| Crystal | System | Functional | Mean bond length from Ru to the ligand's phenolic O [Å] | Mean bond length from Ru to the ligand's carbonyl O [Å] | Average Ru–Ow bond distance [angstrom] | Total number of HBs donated to the outer solvating waters | Number of hydrogen bonds accepted from outer-sphere water molecules |
|---|---|---|---|---|---|---|---|
| [Ru(C6H5O3)(H2O)4]2+ in water | octahedral, doublet, ligand bound by 1 carbonyl O and 1 phenolic O; ligand, in any protonation state: maltolate | B3LYP-D4/C-PCM with 12 explicit outer waters | 1.984 | 2.060 | 2.075 | 8 | 4 |